DFT-r2SCAN gives Sc$_{3}$GaC [Pm$\bar{3}$m] (species: O2) a −ΔE$_{rxn}$ for O$_{2}$ uptake of 12.04 eV per molecule and a gravimetric O$_{2}$ uptake in the first step of 7.4 %.